[r2SCAN with HSE06 band edges] polar orthorhombic hafnium(IV) oxide (space group Pca2_1, No. 29), substitutional Cu impurity at the Hf site (remark: less sure for a partly filled d or f shell; the host's gap may be too narrow; this method missed its lab check): (-/+) transition level above the valence band = 1.03 eV, (-/+) transition level below the conduction band = 5.06 eV, (2-/-) double acceptor level above the valence band = 1.94 eV, (2-/-) double acceptor level below the conduction band = 4.14 eV, (3-/2-) triple acceptor level above the valence band = 3.85 eV, (3-/2-) triple acceptor level below the conduction band = 2.24 eV
[DD-r2SCAN] InGaZnO4 (space group P2/m), N on O's site next to a vacancy of In, with its cations ordered, in its lowest form at each charge (remark: depends on the cell's size; not checked against measurements): (+/2+) double donor level above the valence band = 2.60 eV, pressure coefficient of the (+2/+1) transition level relative to the valence band maximum = -48 meV/GPa, pressure dependence of the (+2/+1) level depth below E_C, d(E_C − E_T)/dP = 71 meV/GPa
[DFT-HSE06] an adatom of O on free-standing monolayer WSe2 (2H) under 4% biaxial tension (remark: depends on the cell's size; the carrier is lower when delocalised; the same atoms are lower as another defect; such values missed their lab check): (-/0) acceptor level above the valence band = 1.74 eV, (-/0) acceptor level below the conduction band = -0.25 eV, CTL (0/-1) w.r.t. vacuum = -3.86 eV
[r2SCAN with HSE06 band edges + a hydrogenic model with r2SCAN's band mass] zinc-blende cadmium monosulfide (space group F-43m, No. 216), Na interstitial (remark: a lower state may be missing): (0/+) donor level above the valence band = 2.08 eV, (0/+) donor level below the conduction band = 0.03 eV; vs lab value: CdS (P63mc): defect level below the conduction band = 31.5 meV (for Na, interstitial donor)
[G0W0 from r2SCAN + r2SCAN relaxation energies] 4H-SiC (space group P63mc), interstitial Au (remark: a lower state may be missing; spin-orbit coupling matters here, and is left out; less sure for a partly filled d or f shell; a charge may not be stable; the host's gap may be too narrow; not converged with the cell's size; not checked against measurements): (-/0) acceptor level above the valence band = 2.36 eV
[DFT-r2SCAN] disilicon dinitride oxide (space group Cmc2_1, No. 36), vacancy on the N sublattice, total magnetic moment 0 μB for q = +1 and 1 μB for q = 0 (remark: the same atoms are lower as another defect; this method missed its lab check): (0/+) donor level above the valence band = 2.33 eV, (0/+) donor level below the conduction band = 3.30 eV
[r2SCAN+rVV10] N_B in free-standing monolayer h-BN (remark: such values missed their lab check): (0/+) donor level above the valence band = 0.77 eV, CTL (+1/0) w.r.t. vacuum = -5.27 eV, (-/0) acceptor level above the valence band = 5.00 eV, CTL (0/-1) w.r.t. vacuum = -1.04 eV
[dielectric-dependent range-separated hybrid r2SCAN] Fe_W-V_S defect pair in a free-standing 2H-WS2 monolayer (remark: such values missed their lab check): (0/+) donor level above the valence band = 0.67 eV, (0/+) donor level below the conduction band = 2.26 eV, CTL (+1/0) w.r.t. vacuum = -5.76 eV, (-/0) acceptor level above the valence band = 1.71 eV, (-/0) acceptor level below the conduction band = 1.22 eV, CTL (0/-1) w.r.t. vacuum = -4.72 eV